Calculations on an yttrium atom occupying an aluminum lattice site complexed with a vacancy on the nitrogen sublattice (YAl–VN) in w-aluminum nitride (charge +1, atom: Y with 4 N at 2.15 to 2.85 Å, part of the defect) with r2SCAN ΔSCF (remark: such values missed their lab check, which had only other elements) yield an Y 3d core-level binding energy shift relative to substitutional Y on the Al site in charge state 0 of 0.88 eV, an initial-state component of the Y 3d XPS chemical shift, referenced to yttrium substituting for aluminum in the 0 charge state of 1.13 eV and a core-hole screening contribution to the Y 3d binding-energy shift with respect to substitutional Y_Al with charge 0 of -0.25 eV.

Calculations on a tantalum atom occupying a hafnium lattice site complexed with an yttrium atom occupying a hafnium lattice site (TaHf–YHf) in HZO (HfZrO4) (Pc, #7) (polar orthorhombic phase, Hf and Zr in alternate (001) planes, charge 0, atom: Y with 7 O at 2.15 to 2.35 Å, part of the defect) with HSE06 ΔSCF on r2SCAN geometries (remark: such values missed their lab check, which had only other elements) yield an Y 3d core-level binding energy shift relative to substitutional Y on the Hf site in charge state -1 of 0.24 eV.

With HSE06 ΔSCF on r2SCAN geometries, we obtain for an yttrium atom occupying a lanthanum lattice site complexed with a vacancy on the oxygen sublattice (YLa–VO) in A-type lanthanum oxide (charge +2, on the O site with 4 La at 2.37 to 2.45 Å, atom: Y with 6 O at 2.26 to 2.39 Å, part of the defect) (remark: such values missed their lab check, which had only other elements) an Y 3d core-level binding energy shift relative to substitutional Y on the La site in charge state 0 of -0.11 eV.

With r2SCAN ΔSCF, we obtain for a carbon atom occupying an aluminum lattice site complexed with an yttrium atom occupying an aluminum lattice site (CAl–YAl) in alpha-alumina (charge -1, atom: Y with 7 O at 1.97 to 2.88 Å, part of the defect) (remark: such values missed their lab check, which had only other elements) an Y 3d core-level binding energy shift relative to substitutional Y on the Al site in charge state 0 of -0.57 eV, an initial-state component of the Y 3d XPS chemical shift, referenced to yttrium substituting for aluminum in the 0 charge state of -0.58 eV and a core-hole screening contribution to the Y 3d binding-energy shift with respect to substitutional Y_Al with charge 0 of 0.01 eV.